Compound  Symmetry  Functional  Theoretical energy gap [eV]
Mg2Zn3SeS4  Cmc21  DD-RSH-CAM with spin-orbit coupling  4.3